Calculations on a substitutional Mo impurity at the Mg site (Mo_Mg) in MgAl2O4 spinel (Fd-3m) (site fraction 1/8) with TASK (remark: doubtful: the run may have ended in a false, metastable or unconverged electronic or spin state) yield a computed widest band gap in the vicinity of the Fermi level of 5.359 eV and a computed energy of the lowest unoccupied state relative to the highest occupied state of 1.730 eV.
Calculations on a neutral F self-interstitial (F_i) in Rb2NiF5 (P4/mmm) (32 atoms per supercell) with HSE06 hybrid DFT yield a computed widest band gap in the vicinity of the Fermi level of 2.484 eV, a computed energy of the lowest unoccupied state relative to the highest occupied state of 0.000 eV, a net spin magnetization integrated over the cell of 3 Bohr magnetons and a max. atomic spin moment ms of 0.879 Bohr magnetons.
Calculations on Sn substituting for Pb (site 2 of 6) in Pb6SSe3Te2 (Pmm2) (1 in 12) with GW (G₀W₀@r²SCAN) yield a computed widest band gap in the vicinity of the Fermi level of 0.594 eV and a computed energy of the lowest unoccupied state relative to the highest occupied state of 0.594 eV.
Calculations on RuSi15Ge16 (I-43m) with rMS-RPBEl yield a computed widest band gap in the vicinity of the Fermi level of 0.806 eV and a computed energy of the lowest unoccupied state relative to the highest occupied state of 0.806 eV.
With HSE06 hybrid DFT, we obtain for a substitutional Cr impurity at the Pb site (Cr_Pb) in α-PbO (P4/nmm) (site fraction 1/16) a computed widest band gap in the vicinity of the Fermi level of 1.819 eV, a computed energy of the lowest unoccupied state relative to the highest occupied state of 1.819 eV and a net spin magnetization integrated over the cell of 4 Bohr magnetons. In experiments on undoped PbO (tetragonal, P4/nmm), the band gap is 1.9 eV (indirect).
With HSE12s, we obtain for a neutral P vacancy (site 5 of 7) in In4Al3P7 (R3m) (42-atom cell) (remark: doubtful) a computed widest band gap in the vicinity of the Fermi level of 0.304 eV, a net spin magnetization integrated over the cell of 0.500 Bohr magnetons and a max. atomic spin moment ms of 0.036 Bohr magnetons.
Calculations on the neutral Zn vacancy (V_Zn) (site 1 of 2) in MgSnZn2O4 (Cm) (32 atoms per supercell) with HSE06 hybrid DFT yield a computed widest band gap in the vicinity of the Fermi level of 1.271 eV and a computed energy of the lowest unoccupied state relative to the highest occupied state of 1.271 eV.
Calculations on the neutral O vacancy (V_O) (site 4 of 4) in YLuNb2O8 (P2) (24 atoms per supercell) with HSE06 hybrid DFT yield a computed widest band gap in the vicinity of the Fermi level of 3.197 eV and a computed energy of the lowest unoccupied state relative to the highest occupied state of 1.646 eV.
Calculations on a substitutional Co impurity at the Zn site (Co_Zn) in kesterite-type Cu2ZnGeTe4 (site fraction 1/4) with HSE06 hybrid DFT yield a computed widest band gap in the vicinity of the Fermi level of 0.506 eV, a computed energy of the lowest unoccupied state relative to the highest occupied state of 0.506 eV, a net spin magnetization integrated over the cell of 3 Bohr magnetons and a max. atomic spin moment ms of 2.437 Bohr magnetons.
Calculations on a neutral O vacancy (site 3 of 6) in La2YScO6 (Pm) (30-atom cell) with r2SCAN meta-GGA yield a computed widest band gap in the vicinity of the Fermi level of 2.895 eV and a computed energy of the lowest unoccupied state relative to the highest occupied state of 1.035 eV.
Calculations on a substitutional Bi impurity at the W site (Bi_W) in scheelite-type BaWO4 (I41/a) (site fraction 1/4) with HISS (remark: doubtful: the cell isn't fully relaxed) yield a computed widest band gap in the vicinity of the Fermi level of 2.826 eV, a computed energy of the lowest unoccupied state relative to the highest occupied state of 1.111 eV, a net spin magnetization integrated over the cell of 1 Bohr magnetons and a max. atomic spin moment ms of 0.506 Bohr magnetons.
With HSEsol, we obtain for Zn substituting for B (4-fold site) in KB3H8 (P21/m) (8.33% Zn) a computed widest band gap in the vicinity of the Fermi level of 4.166 eV, a computed energy of the lowest unoccupied state relative to the highest occupied state of 2.212 eV, a net spin magnetization integrated over the cell of 1 Bohr magnetons and a max. atomic spin moment ms of 0.183 Bohr magnetons.
With WC, we obtain for a substitutional Be impurity at the Mg site (Be_Mg) in MgC2 (P42/mnm) (with 25% beryllium) (remark: doubtful: the cell's symmetry or starting geometry may have kept it from a lower structure) a computed widest band gap in the vicinity of the Fermi level of 2.140 eV and a computed energy of the lowest unoccupied state relative to the highest occupied state of 2.140 eV.
Calculations on a substitutional Lu impurity at the Sc site (Lu_Sc) in ScInTe3 (Cc) (site fraction 1/6) with r2SCAN meta-GGA yield a computed widest band gap in the vicinity of the Fermi level of 0.771 eV and a computed energy of the lowest unoccupied state relative to the highest occupied state of 0.771 eV.
Calculations on the neutral Te vacancy (V_Te) in CsRbTe (F-43m) (24 atoms per supercell) with r²SCAN0 yield a computed widest band gap in the vicinity of the Fermi level of 1.844 eV and a computed energy of the lowest unoccupied state relative to the highest occupied state of 1.537 eV.
With DD-RSH-CAM, we obtain for MgCdZnSe3 (P63mc) a computed widest band gap in the vicinity of the Fermi level of 2.698 eV and a computed energy of the lowest unoccupied state relative to the highest occupied state of 2.698 eV.